Computed values

With r2SCAN, we obtain for a (110)-oriented GaYb surface in Pm-3m, cubic (12.4 Å slab) a mean distance to the nearest neighbour of 3.031 Å, a distance between the film's outermost nuclei of 10.31 Å and a shortest distance between two atoms of 3.022 Å.